Computed values

* clean (0001) surface of cobalt, tricarbonyl(trimethylenemethane)ruthenium adsorbed on a full inhibitor layer of acetic acid (bound by AcOH → C2H3O2* + ½ H2; 6.8 per nm²), less one molecule per cell,, simulation cell cross-section 1.47 nm²: transition-state theory on rev-vdW-DF2//r²SCAN+rVV10 (remark: not checked against measurements; with estimated vibrations) log10[k_des,mol (s⁻¹)] at 150 °C 11.7, log10[k_des,mol (s⁻¹)] at 250 °C 12.8